DFT results

Q: What does r2SCAN+rVV10 on rev-vdW-DF2 geometries give for an ordered monolayer of the thiol C18H38S (R-SH → RS* + ½ H2, R = octadecyl) on clean Cu(111) (areal density 3.64 nm⁻², 1-molecule supercell) (remark: not checked against measurements)?
A: The work function of the uncoated surface is 4.95 eV.

Task: estimate the r2SCAN+rVV10 on rev-vdW-DF2 geometries result for an ordered monolayer of the carboxylic acid C3H6O2 (R-COOH → RCOO* + ½ H2, R = ethyl) on clean Mo(110) (areal density 4.09 nm⁻², 2-molecule supercell) (remark: not checked against measurements).
Answer: work function of the uncoated surface 4.77 eV

Task: estimate the optB88-vdW on rev-vdW-DF2 geometries result for an ordered monolayer of the thiol C8H18S (R-SH → RS* + ½ H2, R = octyl) on clean Pt(111) (areal density 3.75 nm⁻², 1-molecule supercell) (remark: not checked against measurements; noisy by about 0.05 eV).
Answer: work function of the uncoated surface 5.98 eV

Q: What does BEEF-vdW on rev-vdW-DF2 geometries give for an ordered monolayer of the thiol C18H38S (R-SH → RS* + ½ H2, R = octadecyl) on clean Ag(111) (areal density 3.97 nm⁻², 2-molecule supercell) (remark: not checked against measurements)?
A: The work function of the uncoated surface is 4.67 eV.

Q: What does optB88-vdW on rev-vdW-DF2 geometries give for an ordered monolayer of the alcohol C8H18O (R-OH → RO* + ½ H2, R = octyl) on clean W(110) (areal density 4.04 nm⁻², 2-molecule supercell) (remark: not checked against measurements; noisy by about 0.05 eV)?
A: The work function of the uncoated surface is 5.06 eV.

Task: estimate the rev-vdW-DF2 result for an ordered monolayer of the thiol C11H25NS (R-SH → RS* + ½ H2, R = 11-aminoundecyl) on bare Au(111) (3.92 molecules per nm², 2 per cell) (remark: not checked against measurements; without the herringbone reconstruction).
Answer: work function of the uncoated surface 5.49 eV

Task: estimate the optB88-vdW on rev-vdW-DF2 geometries result for an ordered monolayer of the phosphonic acid C6H7O3P (R-PO(OH)2 → RPO3* + H2, R = phenyl) on clean Ru(0001) (areal density 4.54 nm⁻², 2-molecule supercell) (remark: not checked against measurements; noisy by about 0.05 eV).
Answer: work function of the uncoated surface 5.32 eV

Q: What does BEEF-vdW on rev-vdW-DF2 geometries give for an ordered monolayer of the carboxylic acid C9H18O2 (R-COOH → RCOO* + ½ H2, R = octyl) on clean Ta(110) (areal density 4.35 nm⁻², 1-molecule supercell) (remark: not checked against measurements)?
A: The work function of the uncoated surface is 5.01 eV.

Q: What does optB88-vdW on rev-vdW-DF2 geometries give for an ordered monolayer of the alkyne C6H10 (R-C≡CH → RCC* + ½ H2, R = butyl) on clean TiN(100) surface (areal density 4.48 nm⁻², 2-molecule supercell) (remark: not checked against measurements; noisy by about 0.05 eV)?
A: The work function of the uncoated surface is 3.18 eV.